Simulation summary

LuGa2AlO6 [R3]
functional: MACE-MPA-0+D3(BJ) (machine-learned potential)
bulk modulus: 186 GPa